Simulation summary

Th(321) slab (Im-3m, no. 229) / DFT (r2SCAN) / work function Φ 3.22 eV; vs expt.: Th (Fm-3m): work function 3.38 eV (thermionic emission)
Th3GeS2(110) slab (I4/mmm, no. 139) / DFT (PBE) / work function Φ 2.86 eV
Sr-Pd compound SrPd3 (Pm-3m, no. 221), (110) surface / DFT (r2SCAN) / work function Φ 3.24 eV
Ca3La8N9H2 (C2/m), (312) surface / r²SCAN+rVV10 / work function Φ 2.04 eV
Ce-Zr compound CeZr3 (Pm-3m, no. 221), (110) surface / DFT (PBE) / work function Φ 2.83 eV
BaNbS3 (P63/mmc), (10-10) surface / DFT (r2SCAN) / work function Φ 3.35 eV
CsOsSn4 (I4/mcm), (001) surface / DFT (PBE) / work function Φ 1.17 eV
Mg2Ga (I4/mmm), (100) surface / DFT (r2SCAN) / work function Φ 3.83 eV
RuSb2Te(11-1) slab (P-1, no. 2) / r²SCAN+rVV10 / work function Φ 4.72 eV
Ti-W compound TiW3 (Immm, no. 71), (010) surface / DFT (r2SCAN) / work function Φ 4.79 eV
lanthanum nickel silicide LaNi2Si2 (I4/mmm, no. 139), (100) surface, nonmagnetic calculation / r²SCAN+rVV10 / work function Φ 4.02 eV
titanium tungsten arsenide TiW4As4 (I4/m, no. 87), (130) surface / DFT (r2SCAN) / work function Φ 4.53 eV
bismuth oxide BiO2 (P-3m1, no. 164), (0001) surface / DFT (PBE) / work function Φ 6.22 eV
Sr-Ir compound Sr2Ir (P-3m1, no. 164), (0001) surface / DFT (PBE) / work function Φ 2.17 eV
iridium platinum germanide IrPtGe (Pnma, no. 62), (010) surface / DFT (r2SCAN) / work function Φ 4.97 eV
V2CP MAX phase (P63/mmc), (0001) surface / r²SCAN+rVV10 / work function Φ 5.63 eV
Ba3Ca2LaSi3 (Pmmn), (001) surface / DFT (PBE) / work function Φ 1.87 eV
La-Ni-In compound La2Ni2In (Cmmm, no. 65), (041) surface, nonmagnetic calculation / DFT (r2SCAN) / work function Φ 2.88 eV
Os-Be compound Os2Be (I4/mcm, no. 140), (112) surface / DFT (PBE) / work function Φ 4.83 eV
K-Ba-Pt compound KBaPt (Cmcm, no. 63), (010) surface / DFT (PBE) / work function Φ 2.54 eV
Ba-Sr-Pt compound BaSrPt2 (Pmmn, no. 59), (001) surface / r²SCAN+rVV10 / work function Φ 2.12 eV
actinium platinum germanide AcPt2Ge2 (I4/mmm, no. 139), (100) surface / DFT (r2SCAN) / work function Φ 4.04 eV
ThCr2Si2-type LaNi2As2(001) slab, nonmagnetic calculation / DFT (r2SCAN) / work function Φ 2.15 eV
CaPd2Ge2 (I4/mmm), (103) surface / r²SCAN+rVV10 / work function Φ 4.07 eV